Calculations on a Cl atom (bonded to W) of intact adsorbed WCl5 on bare NiSi(010), in the setting Pnma, whose b is the shortest axis (coverage 0.89 per nm²) with r2SCAN+rVV10 (remark: the thin slab distorts; the surface is metastable, as it has a lower form; at best metastable, as a reacted form is lower) yield a bonded Cl–W distance of 2.31 Å and a height along the surface normal, measured from the adsorbate-free slab's topmost heavy atom of 4.1 Å. Calculations on a Cl atom (bonded to W) of intact adsorbed WCl5 on clean c-TaN(100) with a distorted structure (at a coverage of 0.65/nm²) with r2SCAN+rVV10 (remark: the thin slab distorts; the surface is metastable, as it has a lower form) yield a bonded Cl–W distance of 2.40 Å and a height along the surface normal, measured from the adsorbate-free slab's topmost heavy atom of 3.9 Å.